Simulation summary

Task: estimate the DFT (PBEsol) result for RuAs₄ (#20).
Answer: modulus of rigidity (Hill average) 74.94 GPa, Hill-averaged Young's modulus 187.0 GPa, Poisson's ratio from the Hill-averaged bulk and shear moduli 0.248, longitudinal sound velocity vl (polycrystalline) 5.589 km/s and polycrystalline shear wave velocity 3.237 km/s

Q: What does DFT-LDA give for Cs₃Cu₂I (#123) (same cell size and shape as Cs₃Au₂I) (remark: doubtful: this method may have relaxed the cell to another structure than the given one)?
A: The modulus of rigidity (Hill average) is 8.34 GPa, the Hill-averaged Young's modulus is 21.54 GPa, the elastic stiffness constant C11 is 28.09 GPa, the elastic stiffness constant C12 is 16.28 GPa, the elastic stiffness constant C13 is 7.60 GPa and the elastic stiffness constant C33 is 35.38 GPa.

Task: estimate the SevenNet-0 (machine-learned potential) result for Rh2Pt7 (P-31m).
Answer: modulus of rigidity (Hill average) 51.54 GPa, Hill-averaged Young's modulus 144.3 GPa, elastic stiffness constant C11 339.3 GPa, elastic stiffness constant C12 208.4 GPa, elastic stiffness constant C13 181.2 GPa and elastic stiffness constant C33 347.6 GPa

Q: What does PET-OMat-S (machine-learned potential) give for SnSi₅ (#13)?
A: The modulus of rigidity (Hill average) is 49.12 GPa, the Hill-averaged Young's modulus is 121.0 GPa, the Poisson's ratio from the Hill-averaged bulk and shear moduli is 0.232, the theoretical Vickers hardness (Hv, empirical model) is 7.417 GPa, the longitudinal sound velocity vl (polycrystalline) is 6.654 km/s and the polycrystalline shear wave velocity is 3.930 km/s.

Task: estimate the SevenNet-l3i5 (machine-learned potential) result for BaCoZn₃ (#221).
Answer: modulus of rigidity (Hill average) 24.80 GPa, Hill-averaged Young's modulus 65.05 GPa, elastic stiffness constant C11 133.9 GPa, elastic stiffness constant C12 19.35 GPa, elastic stiffness constant C44 13.03 GPa and Poisson's ratio from the Hill-averaged bulk and shear moduli 0.312

Task: estimate the PET-OMAD-S (machine-learned potential) result for Cs₂TlGaCl₆ (#123).
Answer: modulus of rigidity (Hill average) 10.81 GPa, Hill-averaged Young's modulus 28.51 GPa, elastic stiffness constant C11 47.43 GPa, elastic stiffness constant C12 15.25 GPa, elastic stiffness constant C13 15.62 GPa and elastic stiffness constant C33 48.84 GPa

Q: What does EAM (force field) give for Ta7Cu6 (R-3m)?
A: The modulus of rigidity (Hill average) is 29.93 GPa, the Hill-averaged Young's modulus is 83.53 GPa, the elastic stiffness constant C11 is 209.2 GPa, the elastic stiffness constant C12 is 118.3 GPa, the elastic stiffness constant C13 is 85.97 GPa and the elastic stiffness constant C33 is 201.8 GPa.

Task: estimate the PET-OMAD-S+D3(BJ) (machine-learned potential) result for Sc2Bi2Sb2Se9 (Cm).
Answer: modulus of rigidity (Hill average) 23.12 GPa, Hill-averaged Young's modulus 58.61 GPa and Poisson's ratio from the Hill-averaged bulk and shear moduli 0.267

Q: What does DFT (PBEsol) give for Bi2S2Te (Immm)?
A: The modulus of rigidity (Hill average) is 12.27 GPa, the Hill-averaged Young's modulus is 33.31 GPa, the Poisson's ratio from the Hill-averaged bulk and shear moduli is 0.358, the longitudinal sound velocity vl (polycrystalline) is 2.951 km/s and the polycrystalline shear wave velocity is 1.389 km/s.

Task: estimate the EAM (force field) result for Pt₁₂CuNi₂ (#87).
Answer: modulus of rigidity (Hill average) 73.00 GPa, Hill-averaged Young's modulus 201.1 GPa, elastic stiffness constant C11 354.7 GPa, elastic stiffness constant C12 223.4 GPa, elastic stiffness constant C13 241.9 GPa and elastic stiffness constant C33 342.2 GPa

Q: What does PET-MAD-S 1.6 (machine-learned potential) give for Na2TlInI4 (Imma)?
A: The modulus of rigidity (Hill average) is 7.01 GPa, the Hill-averaged Young's modulus is 18.39 GPa, the Poisson's ratio from the Hill-averaged bulk and shear moduli is 0.312, the longitudinal sound velocity vl (polycrystalline) is 2.316 km/s, the polycrystalline shear wave velocity is 1.210 km/s and the Debye temperature (elastic) is 120.0 K.

Q: What does vdW-DF3-opt1 give for COSe (R3m)?
A: The modulus of rigidity (Hill average) is 4.96 GPa, the Hill-averaged Young's modulus is 12.44 GPa, the elastic stiffness constant C11 is 12.82 GPa, the elastic stiffness constant C12 is 5.28 GPa and the elastic stiffness constant C13 is 1.56 GPa.

Task: estimate the MACE-MPA-0 (machine-learned potential) result for MgWCo₄Ga₂ (#123).
Answer: modulus of rigidity (Hill average) 60.35 GPa, Hill-averaged Young's modulus 161.5 GPa, elastic stiffness constant C11 295.4 GPa, elastic stiffness constant C12 56.36 GPa, elastic stiffness constant C13 140.9 GPa and elastic stiffness constant C33 229.0 GPa

Task: estimate the PET-OMAD-S (machine-learned potential) result for AlTi₄Mo₅ (#123).
Answer: modulus of rigidity (Hill average) 26.31 GPa, Hill-averaged Young's modulus 74.88 GPa, elastic stiffness constant C11 203.8 GPa, elastic stiffness constant C12 133.4 GPa, elastic stiffness constant C13 138.6 GPa and elastic stiffness constant C33 238.9 GPa

Task: estimate the PET-OMAD-S (machine-learned potential) result for Nb₃Ti₂Mo₂ (#166).
Answer: modulus of rigidity (Hill average) 29.81 GPa, Hill-averaged Young's modulus 83.99 GPa, elastic stiffness constant C11 187.7 GPa, elastic stiffness constant C12 137.1 GPa, elastic stiffness constant C13 130.3 GPa and elastic stiffness constant C33 211.2 GPa

Task: estimate the DFT (PBEsol) result for VTaS₄ (#13).
Answer: modulus of rigidity (Hill average) 61.21 GPa, Hill-averaged Young's modulus 149.7 GPa, Poisson's ratio from the Hill-averaged bulk and shear moduli 0.223, longitudinal sound velocity vl (polycrystalline) 5.472 km/s, polycrystalline shear wave velocity 3.269 km/s and Debye temperature (elastic) 415.6 K

Q: What does PET-OMat-S (machine-learned potential) give for BaSrPBr (R3m)?
A: The modulus of rigidity (Hill average) is 15.55 GPa, the Hill-averaged Young's modulus is 39.05 GPa, the elastic stiffness constant C11 is 53.52 GPa, the elastic stiffness constant C12 is 15.83 GPa, the elastic stiffness constant C13 is 15.90 GPa and the elastic stiffness constant C33 is 39.26 GPa.

Task: estimate the DFT (PBEsol) result for LiNbRhIn (#216) (same cell size and shape as LiNbRhAl).
Answer: modulus of rigidity (Hill average) 92.69 GPa, Hill-averaged Young's modulus 244.2 GPa, elastic stiffness constant C11 301.1 GPa, elastic stiffness constant C12 183.4 GPa and elastic stiffness constant C44 125.7 GPa

Task: estimate the PET-OMat-S (machine-learned potential) result for Hf₈Ru₃Ni (#123).
Answer: modulus of rigidity (Hill average) 60.67 GPa, Hill-averaged Young's modulus 159.5 GPa, elastic stiffness constant C11 265.4 GPa, elastic stiffness constant C12 84.75 GPa, elastic stiffness constant C13 98.68 GPa and elastic stiffness constant C33 201.2 GPa

Q: What does DFT (PBEsol) give for LiMgAsO₄ (#82)?
A: The modulus of rigidity (Hill average) is 20.52 GPa, the Hill-averaged Young's modulus is 54.53 GPa, the elastic stiffness constant C11 is 76.50 GPa, the elastic stiffness constant C12 is 38.48 GPa and the elastic stiffness constant C13 is 46.89 GPa.

Q: What does r2SCAN meta-GGA give for Sc₂In₃AlN₆ (#156)?
A: The modulus of rigidity (Hill average) is 124.3 GPa, the Hill-averaged Young's modulus is 310.3 GPa, the elastic stiffness constant C11 is 388.7 GPa, the elastic stiffness constant C12 is 132.0 GPa and the elastic stiffness constant C13 is 96.89 GPa.

Q: What does BEEF-vdW give for CaIn2O4 (Fd-3m)?
A: The modulus of rigidity (Hill average) is 38.22 GPa, the Hill-averaged Young's modulus is 103.3 GPa, the elastic stiffness constant C11 is 144.2 GPa, the elastic stiffness constant C12 is 101.3 GPa and the elastic stiffness constant C44 is 56.28 GPa.

Task: estimate the SevenNet-0 (machine-learned potential) result for NbRu₂Ni (#123).
Answer: modulus of rigidity (Hill average) 30.63 GPa, Hill-averaged Young's modulus 87.99 GPa, elastic stiffness constant C11 259.0 GPa, elastic stiffness constant C12 202.3 GPa, elastic stiffness constant C13 214.7 GPa and elastic stiffness constant C33 305.3 GPa

Q: What does AM05 give for CuAlBr₄ (copper(I) tetrabromoaluminate) (#82)?
A: The modulus of rigidity (Hill average) is 6.15 GPa, the Hill-averaged Young's modulus is 14.74 GPa, the elastic stiffness constant C11 is 13.65 GPa, the elastic stiffness constant C12 is 1.25 GPa and the elastic stiffness constant C13 is 8.00 GPa.